First-principles data

Mg3Mn3(AsO4)4 (P21/c) by r2SCAN+U => hole mass (along b) 49 m_e
LaMgPd (P-62m) by r²SCAN => width of hyperbolic range 0.00 eV, mean interband ε2 from 800 to 2500 nm 40
Sr2Sn2AsP (P4mm) by r2SCAN+rVV10 => wavelength (dip in reflectance) 410 nm, reflectance (dip in reflectance) 29 %
LaRhSn (P-62m) by r²SCAN => resistivity times mean free path along worst axis 22.9 ×10⁻¹⁶ Ω m²
RbBeAsO4 (Pna21) by r²SCAN => quadrupole coupling size (Be) 0.136 MHz, highest NQR line (Be) 0.069 MHz, field gradient Vzz (As) 1.33 ×10²¹ V/m², field gradient's asymmetry (As) 0.32, quadrupole coupling size (As) 10.0 MHz, highest NQR line (As) 5.09 MHz
BaPt2As2 (I4/mmm) by HSE06 => computed band gap 0.00 eV
Cu3Au-type Zr3In by r²SCAN => bulk modulus 100 GPa
PS2 (P21) by HSE06 => computed least direct gap 2.37 eV, computed band gap with spin-orbit coupling 2.37 eV
PdPt6Zn (P4/mmm) by r²SCAN => interband ε2 (0.5 eV) 121, interband ε2 (0.75 eV) 81, interband ε2 (1 eV) 56, interband ε2 (1.25 eV) 39, interband ε2 (1.5 eV) 35, interband ε2 (2 eV) 21
LaPtAuSn2 (P4/nmm) by r²SCAN => resistivity times mean free path along worst axis 25.8 ×10⁻¹⁶ Ω m²
Y2CoPt (Pmc21) by r²SCAN => mean Bader charge (Y) 1.61 e, mean Bader charge (Co) -1.14 e, mean Bader charge (Pt) -2.08 e
Hf2Pt2InSb (I-42d) by r²SCAN => hole mass (in the ab plane) 0.70 m_e, hole mass (along c) 0.76 m_e
Rb2HgSnSe4 (I-42m) by r2SCAN+rVV10 => computed least direct gap slope with log volume -0.88 eV, hydrostatic bulk modulus 23.9 GPa
Mo5Pt4 (I4/mmm) by r²SCAN => states at the Fermi level per eV per atom of its element (Mo 4d) 0.92, states at the Fermi level per eV per atom of its element (Pt 5d) 0.39
Hf4AuSb (C2/m) by r²SCAN => unscreened plasma energy of free electrons 3.64 eV, least unscreened plasma energy over polarisations 2.71 eV, lowest plasmon 16.52 eV, sunlight absorbed by an opaque piece 47 %, daylight through a 10 nm film 22 %, width of hyperbolic range 0.00 eV
SrCaCu4Ge2 (P-6m2) by r²SCAN => electrons per atom (filled shells, Cu 3d) 9.8, band centre from the Fermi level (filled shells, Cu 3d) -3.47 eV, electrons per atom (filled shells, Ge 4s) 1.6, band centre from the Fermi level (filled shells, Ge 4s) -9.23 eV, electrons per atom (filled shells, Ge 4p) 3.9, band centre from the Fermi level (filled shells, Ge 4p) -3.20 eV